formula & space group & system & observed & theory & remark & result \\
\hline
EuAg$_{4}$Ga & Cmmm, no. 65 & - & - & r2SCAN & the magnetic order is undecided & largest atomic moment 6.85 μB; magnetisation 0.00 T; size of the spin polarisation at Fermi level 0.00 %; lead of parallel spins over the best other order -1 meV per magnetic atom \\
TlSc$_{11}$Al$_{12}$N$_{24}$ & Pm, no. 6 & - & - & r2SCAN & - & formation energy -1.59 eV per atom \\
Mg4In2N & I41/amd & - & - & r2SCAN & - & volume 18.1 Å³ per atom \\
Cu3InSb2 & Cmcm & - & - & r2SCAN+rVV10 & - & formation energy -0.01 eV per atom \\
CdSiP$_{2}$ & P-4m2, no. 115 & - & CdSiP2 (chalcopyrite, I-42d): density = 4 g/cm³ & r2SCAN+rVV10 & - & density 3.99 g/cm³; energy above competing phases 103 meV/atom; cohesive energy 3.49 eV/atom \\
Ti$_{2}$Pd$_{2}$Pt & Cmcm, no. 63 & - & - & r2SCAN & - & adsorption energy of OH by r2SCAN -2.07 eV \\
(100)-oriented Ta$_{3}$Rh surface & Pm-3n, no. 223 & - & - & PBEsol & - & surface energy 3.08 J/m² \\
(001)-oriented MgZrBi surface & P4/nmm, no. 129 & - & - & r2SCAN & - & work function 3.99 eV \\
AuAg$_{3}$Te$_{2}$ & #214 & - & - & r2SCAN & - & energy of the cheapest swap of two unlike atoms 0.54 eV \\
Sc$_{8}$ZrN$_{6}$ & R-3, no. 148 & temperature: 1600 & - & PET-MAD, by classical dynamics at 300 K & - & linear thermal expansion at 300 K in dynamics under a universal potential 9.5 10⁻⁶/K \\
SrMg$_{5}$In$_{2}$ & Immm, no. 71 & - & - & r2SCAN+rVV10 & - & magnetic moment 0.00 μB per atom \\
Cu$_{2}$CdSiSe$_{2}$S$_{2}$ & C2, no. 5 & - & - & r2SCAN+rVV10 & - & bulk modulus 78 GPa \\
(110)-oriented L21 InAu$_{2}$Pr surface & - & - & - & r2SCAN & - & work function 3.50 eV \\
(131)-oriented MnCoB$_{3}$ surface & Cmcm, no. 63 & - & - & r2SCAN & on (131), next to B and Co & energy of H2's fragments side by side in r2SCAN -0.98 eV \\
Cd$_{2}$AuInSe$_{2}$S$_{2}$ & Cm, no. 8 & - & - & G0W0 from r2SCAN (with r2SCAN's spin-orbit coupling added) & - & calculated least direct gap by G0W0 with spin-orbit coupling 0.71 eV; calculated excess of the least direct gap over the band gap by G0W0 with spin-orbit coupling 0.04 eV \\
DyPd5Ge & P4/mmm & - & - & r2SCAN & 4f moments left out & magnetic moment 0.00 μB per atom \\
CaAs$_{2}$P & P-1, no. 2 & - & - & r2SCAN & - & bulk modulus 46 GPa \\
Y$_{16}$InRu$_{15}$O$_{48}$ & P-1, no. 2 & - & - & r2SCAN & - & magnetic moment 0.01 μB per atom \\
CuTiF6 & P-1 & - & - & r2SCAN+U+rVV10 & - & calculated band gap 2.85 eV \\
Sc3AlSi2 & Immm & - & - & r2SCAN & - & density 3.22 g/cm³; energy above competing phases 40 meV/atom; cohesive energy 4.89 eV/atom; states at Fermi level 0.56 per eV per atom \\
Gd$_{2}$Ni$_{3}$ & Cmce, no. 64 & - & - & r2SCAN & - & largest atomic moment 7.16 μB; magnetisation 1.95 T; size of the spin polarisation at Fermi level 5 %; lead of parallel spins over the best other order 17 meV per magnetic atom \\
(001)-oriented LiV$_{2}$N$_{3}$ surface & Cmcm, no. 63 & - & - & PBEsol & - & work function 3.98 eV \\
(131)-oriented TiTa$_{3}$Si$_{2}$ surface & Fmm2, no. 42 & - & - & r2SCAN & - & surface energy 2.63 J/m² \\
gamma-InSe & - & neutral Se-site vacancy (V$_{Se}$) & - & r2SCAN+rVV10 & - & change of the net moment by a vacancy 0.00 μB \\
Hf$_{4}$AuC$_{2}$N & R-3m, no. 166 & - & - & r2SCAN & - & formation energy -1.20 eV per atom \\
Ag$_{2}$CdSiTe$_{4}$ & I-42m, no. 121 & - & - & derived from HSE06, and from the study of doping limits (r2SCAN, against HSE06's band edges) & - & span between the two doping limits 0.41 eV \\
(103)-oriented FeCo$_{2}$ surface & P4/mmm, no. 123 & - & - & RPBE & - & work function 4.64 eV \\
Lu$_{3}$ScS$_{6}$ & R3, no. 146 & substitutional Mg impurity at the Lu site (Mg$_{Lu}$) & - & r2SCAN, against HSE06's band edges & - & defect's donor level, below the conduction-band bottom 2.69 eV; defect's acceptor level, above the valence-band top 0.51 eV; defect's deepest level, from the nearer band edge 0.51 eV \\
MgRuP & Pnma, no. 62 & - & - & r2SCAN, at 300 K with vibrations & - & volume at 300 K with vibrations by r2SCAN 14.76 Å³ per atom \\
orthorhombic perovskite ScAlO$_{3}$ & - & - & - & r2SCAN (on a learned potential's structures, which DFT didn't relax again where its forces were small, with any size correction from that potential's own relaxations) & - & migration barrier for O by vacancies in all three directions 0.88 eV \\
YNiGe$_{2}$ & Cmcm, no. 63 & - & - & PBEsol & - & bulk modulus 112 GPa \\
PrFeCo$_{4}$ & P-6m2, no. 187 & - & - & r2SCAN & - & formation energy -0.01 eV per atom \\